Calculated properties

Q: What does HSE06 give for the (11-20) surface of SrAg2SeTe (space group P3m1) (4.5 Å film)?
A: The E_surf is 0.33 J m-2.

Q: What does HISS give for the (100) surface of CoZr₂Ge (space group P2₁/m, No. 11) (10.1 Å film) (remark: doubtful: it includes the strain energy of another functional's geometry)?
A: The E_surf is 1.50 J m-2.

Q: What does r2SCAN give for the (010) surface of Sc2TiRu3Si3 (space group Amm2) (5.8 Å film)?
A: The E_surf is 2.33 J m-2.

Q: What does r2SCAN+rVV10 give for the (11-20) surface of alpha-Ga2O3 (space group R-3c) (7.5 Å film)?
A: The E_surf is 1.91 J m-2.

Task: estimate the PBEsol result for the (100) surface of ZnRh₃Hf₄ (space group I4/mmm, No. 139) (4.6 Å film).
Answer: E_surf 1.69 J m-2

Q: What does LDA give for the (101̄0) surface of MoVSi (space group P6̄2m, No. 189) (11.5 Å film) (remark: doubtful: it includes the strain energy of another functional's geometry)?
A: The E_surf is 2.96 J m-2.

Task: estimate the PBEsol result for the (010) surface of GaInPAs (space group Pmm2, No. 25) (6.1 Å film).
Answer: E_surf 0.72 J m-2

Q: What does r2SCAN give for the (110) surface of Sn₂SSe₂Te (space group Imm2, No. 44) (16.3 Å film) (remark: doubtful: it includes the strain energy of another functional's geometry)?
A: The E_surf is 0.28 J m-2.

Task: estimate the PBEsol result for the (001) surface of Au4Cu (space group I4/mmm) (9.7 Å film).
Answer: E_surf 1.17 J m-2
When Cu0.2Au0.8 (alloy) is measured, the mean surface energy is 1.14 J/m² (1123 K).

Q: What does r2SCAN give for the (010) surface of Mg7Zn2Al2 (space group C2/m) (8.2 Å film)?
A: The E_surf is 0.85 J m-2.

Task: estimate the SevenNet-l3i5 (machine-learned potential) result for the (110) surface of AgSc₃Mg₄ (space group P4/mmm, No. 123) (12.3 Å film).
Answer: E_surf 0.75 J m-2

Task: estimate the PET-OMat-S (machine-learned potential) result for the (001) surface of Nb₄TaSe₂S₂ (space group C2/m, No. 12) (20.8 Å film).
Answer: E_surf 0.54 J m-2

Task: estimate the PBEsol result for the (110) surface of ordered Mg₀.₈Zn₀.₂Y (space group P4/mmm, No. 123) (10.3 Å film).
Answer: E_surf 1.07 J m-2

Q: What does HISS give for the (110) surface of MgY5Sc4 (space group P4/mmm) (9.7 Å film) (remark: doubtful: it includes the strain energy of another functional's geometry)?
A: The E_surf is 1.06 J m-2.

Task: estimate the EAM (force field) result for the (110) surface of TaPt (space group P4/nmm) (7.1 Å film).
Answer: E_surf 1.97 J m-2

Q: What does PET-OMAD-S (machine-learned potential) give for the (010) surface of ordered Hf₀.₅Ti₀.₅N (space group Pmmn, No. 59) (6.6 Å film)?
A: The E_surf is 1.37 J m-2.

Task: estimate the TM result for the (100) surface of Mg₃Ge₂ (space group P4₃2₁2, No. 96) (5.3 Å film) (remark: doubtful: it includes the strain energy of another functional's geometry).
Answer: E_surf 0.86 J m-2

Q: What does LDA give for the (010) surface of Al₂Ag₃Au₈ (space group Cmmm, No. 65) (22.4 Å film) (remark: doubtful: it includes the strain energy of another functional's geometry)?
A: The E_surf is 1.51 J m-2.

Q: What does MEAM (force field) give for the (112̄0) surface of Ni₄CoFe₂ (space group R3m, No. 160) (3.7 Å film)?
A: The E_surf is 2.10 J m-2.

Task: estimate the PBEsol result for the (010) surface of Ge₉C (space group Cm, No. 8) (7.7 Å film).
Answer: E_surf 0.94 J m-2

Task: estimate the PBEsol result for the (001) surface of VPd (space group P4/nmm) (17.8 Å film).
Answer: E_surf 1.92 J m-2

Q: What does HISS+SOC give for the (110) surface of In₂RhIr (space group Fm3̄m, No. 225) (6.8 Å film) (remark: doubtful: it includes the strain energy of another functional's geometry)?
A: The E_surf is 1.42 J m-2.

Task: estimate the MACE-MPA-0 (machine-learned potential) result for the (010) surface of Sr2HfBiO6 (space group P21/c) (8.9 Å film).
Answer: E_surf 0.74 J m-2

Q: What does LDA give for the (110) surface of ordered MgZr₀.₅Ti₀.₅ (space group P4mm, No. 99) (6.3 Å film) (remark: doubtful: it includes the strain energy of another functional's geometry)?
A: The E_surf is 1.39 J m-2.

Task: estimate the LDA result for the (100) surface of Sc3AuO6 (space group P-1) (12.7 Å film) (remark: doubtful: it includes the strain energy of another functional's geometry).
Answer: E_surf 1.58 J m-2

Q: What does LDA give for the (11-20) surface of Sc4GaAlN2 (space group P-6m2) (4.8 Å film) (remark: doubtful: it includes the strain energy of another functional's geometry)?
A: The E_surf is 1.81 J m-2.

Q: What does HSE12s give for the (100) surface of Ti₃CN₂ (space group P4/nmm, No. 129) (9.0 Å film) (remark: doubtful: it includes the strain energy of another functional's geometry)?
A: The E_surf is 3.42 J m-2.

Task: estimate the PBEsol result for the (010) surface of SnPb₃S₄ (space group C2/m, No. 12) (10.4 Å film).
Answer: E_surf 0.52 J m-2

Q: What does r2SCAN give for the (100) surface of Sc₃As₂Se (space group Immm, No. 71) (7.6 Å film)?
A: The E_surf is 1.32 J m-2.

Q: What does HSE06 give for the (100) surface of Sn₂Ir₂Ba (space group P4/nmm, No. 129) (9.1 Å film) (remark: doubtful: it includes the strain energy of another functional's geometry)?
A: The E_surf is 0.92 J m-2.

Q: What does HISS give for the (101̄1) surface of mu-Ni₇Ta₆ (8.2 Å film) (remark: doubtful: it includes the strain energy of another functional's geometry)?
A: The E_surf is 3.01 J m-2.

Task: estimate the LDA result for the (112̄0) surface of GaCdAsS (space group R3m, No. 160) (12.1 Å film) (remark: doubtful: it includes the strain energy of another functional's geometry).
Answer: E_surf 0.70 J m-2